Calculations on the aqueous oxidation of the Si-Ge bond of Si(OH)2-Ge on an edge of a ten-atom cage cut from silicon and capped with H, as on a (100) face, with Si elsewhere (a cluster model of SiGe) by H2O2 (explicit solvation by 3 extra waters, 1 molar etchant, oxidation in more than one elementary step) with ωB97M-V/SMD//B3LYP-D4 (remark: this method missed its lab check) yield a ΔEel(separated reactants → reactant complex) of -50.9 kJ/mol, a TS1 electronic energy relative to infinitely separated reactants (Si-O bond forming, H transferring) of 3.0 kJ/mol, an electronic energy of INT1 (adduct) relative to the isolated reactants of -2.3 kJ/mol, an electronic energy of TS2 (2 H transfers) relative to the separated reactants of 10.5 kJ/mol, an electronic energy of the second intermediate (adduct) relative to the isolated reactants of -14.9 kJ/mol and an electronic energy of the third transition state relative to the separated reactants (Ge-O forms, Si-Ge breaks, O-O breaks and 3 H transfers) of 25.7 kJ/mol. With ωB97M-V/SMD//B3LYP-D4, we obtain for acidic Si-O hydrolysis of SiF3-OZr(OH)3 (Zr silicate cluster) with H3O⁺(aq) (associative pathway, 3 additional explicit waters, etchant concentration 1 mol/L) (remark: this method missed its lab check; includes the metal's uptake of water; the metal may hold too few waters; forms with a further bridge, which can be much lower, were left out) a ΔEel(separated reactants → reactant complex) of -134.1 kJ/mol, a TS1 electronic energy relative to infinitely separated reactants (Si-O bond forming, H transferring) of -88.7 kJ/mol, an electronic energy of INT1 (adduct) relative to the isolated reactants of -129.2 kJ/mol, an Eel(TS2, H transfer) − Eel(separated reactants) of -85.0 kJ/mol, an electronic energy of the second intermediate (adduct) relative to the isolated reactants of -117.8 kJ/mol and a relative electronic energy of TS3 (Si-O scission, separated reactants set to zero) of -86.0 kJ/mol. Calculations on the aqueous cleavage of the Si-P bond of SiF3-PH2 (a cluster model of phosphorus-doped silicon) by HF (3 further explicit waters, etchant at 1 mol/L, associative path) with ωB97M-V/SMD//B3LYP-D4 (remark: this method missed its lab check) yield a ΔEel(separated reactants → reactant complex) of -18.8 kJ/mol, an E_elec rel. to isolated reactants (TS1, Si-F formation, 2 × H transfer) of -14.8 kJ/mol, an electronic energy of INT1 (adduct) relative to the isolated reactants of -54.8 kJ/mol, an electronic energy of TS2 (2 H transfers) relative to the separated reactants of -9.3 kJ/mol, an electronic energy of the second intermediate (adduct) relative to the isolated reactants of -62.7 kJ/mol and an Eel(TS3, Si–O forming) − Eel(separated reactants) of -57.9 kJ/mol. With ωB97M-V/SMD//B3LYP-D4, we obtain for the aqueous cleavage of the Si-O bond of Si(CH=CH2)(CH3)2-OSiH3 (a cluster model of a silylated oxide or low-k film) by F⁻ (3 further explicit waters, etchant at 1 mol/L, associative path) (remark: this method missed its lab check) a ΔEel(separated reactants → reactant complex) of -30.3 kJ/mol, an electronic energy of the first transition state (Si-F bond formation) relative to the separated reactants of 9.0 kJ/mol, an Eel(adduct intermediate) − Eel(separated reactants) of -4.3 kJ/mol, a relative electronic energy of TS2 (Si-O scission, separated reactants as zero) of 4.8 kJ/mol and a relative electronic energy of the product complex (separated reactants set to zero) of -4.0 kJ/mol. Calculations on the HF-mediated oxidation of the Ge-H linkage of cluster Ge(SiH3)3-H (SiGe model) by H2O2 in H2O (+3 explicit H2O, [preassociated etchant] = 1 M, one-step oxidation) with ωB97M-V/SMD//B3LYP-D4 (remark: this method missed its lab check) yield a ΔEel(separated reactants → reactant complex) of -23.0 kJ/mol and a relative electronic energy of the product complex (separated reactants set to zero) of -383.5 kJ/mol. With ωB97M-V/SMD//B3LYP-D4, we obtain for water attack on cluster-modeled Al2O3 (AlCl2(H2O)-OAl(OH)2(H2O)) with Al-O bond rupture in aqueous solution (hydrolysis in pure H₂O, 3 explicit waters in addition to the reactants) (remark: this method missed its lab check; includes the metal's uptake of water; the metal may hold too few waters; forms with a further bridge, which can be much lower, were left out) a ΔEel(separated reactants → reactant complex) of -108.6 kJ/mol, an electronic energy of the Al–O bond-breaking TS with respect to the isolated reactants of -60.7 kJ/mol and a relative electronic energy of the product complex (separated reactants set to zero) of -87.4 kJ/mol. With ωB97M-V/SMD//B3LYP-D4, we obtain for Ge-Ge scission by OH⁻(aq) (Ge model cluster: GeH2(GeH3)-GeH3) (2 additional explicit water molecules, 1 M etchant, direct pathway without adduct formation) (remark: this method missed its lab check) a ΔEel(separated reactants → reactant complex) of -21.0 kJ/mol, a relative electronic energy of the bond-cleaved intermediate with a new group on the central atom (separated reactants as zero) of 14.8 kJ/mol, an Eel(TS2, H transfer) − Eel(separated reactants) of 63.8 kJ/mol and a relative electronic energy of the product complex (separated reactants set to zero) of -6.3 kJ/mol. Calculations on the aqueous cleavage of the Si-O bond of Si(OSiH3)F2-OSiH3 (a cluster model of SiO2) by F⁻ (6 further explicit waters, etchant at 1 mol/L, associative path) with ωB97M-V/SMD//B3LYP-D4 (remark: this method missed its lab check) yield a ΔEel(separated reactants → reactant complex) of -55.9 kJ/mol, an electronic energy of the first transition state (Si-F bond formation) relative to the separated reactants of -56.9 kJ/mol, an electronic energy of INT1 (adduct) relative to the isolated reactants of -83.5 kJ/mol, an electronic energy at the second saddle point (forming Si···O bond) with the separated reactants taken as zero of -57.6 kJ/mol, an electronic energy of the second intermediate (adduct) relative to the isolated reactants of -83.5 kJ/mol and a relative electronic energy of TS3 (transfer of 2 H, separated reactants = 0) of -48.1 kJ/mol.